antipolar o-Hf0.5Zr0.5O2 (Pbca) with 3.12% anion-site N doping compensated by V_O on 1.56% of O sites, +2% biaxial strain relative to the polar phase's (111) plane, lowest-energy orientation for this phase, one Hf16Zr16O61N2 SQS cell by r2SCAN+rVV10 => mean Bader charge of Hf 2.71 e, mean Bader charge of Zr 2.68 e, mean Bader charge of O -1.36 e, mean Bader charge of N -1.71 e
polar orthorhombic HfO2 (space group Pca2_1) with 6.25% of the cations replaced by Y and 6.25% by Ta, (001) epitaxial film, -2% biaxial strain, alloy modeled by one Hf28Y2Ta2O64 SQS by r2SCAN+rVV10 => mean Bader charge of Hf 2.73 e
non-polar orthorhombic (Pbcn) Hf0.5Zr0.5O2 with N on 1.56% of the anion sites and F on 1.56% of the anion sites, stress-free, one quasi-random Hf16Zr16O62NF cell by r2SCAN+rVV10 => mean Bader charge of Hf 2.73 e, mean Bader charge of Zr 2.70 e, mean Bader charge of O -1.36 e, mean Bader charge of N -1.71 e, mean Bader charge of F -0.83 e